First-principles data

PBEsol run on Pb2SSe in R-3m, (10-10)-oriented surface, thickness t = 3.7 Å finished: valence band maximum below the vacuum level = 4.4 eV
PBE run on Mg5ZnO6 in C2/m, (100)-oriented surface, thickness t = 12.8 Å finished: valence band maximum below the vacuum level = 5.1 eV